Hf8Cr [I4/mmm], cell parameters taken from Nb8Cr / HSE06 / calculated energy gap: 0.00 eV
Ba2AlGaSn2H2 [P3m1], uniaxial [0001] strain of +0.75% / r²SCAN / cell parameter a: 4.573 angstrom / length of lattice vector c: 21.62 angstrom / ρ: 5.179 g/cm^3 / mean NN distance: 2.215 angstrom / shortest bond length from Sn to its first coordination sphere: 2.705 angstrom / maximum first-shell bond length around tin: 2.725 angstrom
InAlPBi [P3m1] / PBEsol / E_f: -0.06 eV/atom
H6FeO3F3 [R3m] / HSE06 (remark: not the ground state) / magnetization M: 0.38 μB/atom
RbSmO2 [R-3m], uniaxial [0001] strain of +1.5% / PBEsol / magnetization M: 1.25 μB/atom
Ca6SO2Br6 [P-31m] / r2SCAN+D3(BJ)-ATM / atomic volume: 24.9 A^3/atom
Ga3Se2S [P3m1], P = 4 GPa / r2SCAN+D3(BJ) / atomic volume: 21.4 A^3/atom
Ba5SnS6 [C2/m], +1.5% biaxial strain in the (100) plane / PBEsol / atomic volume: 30.9 A^3/atom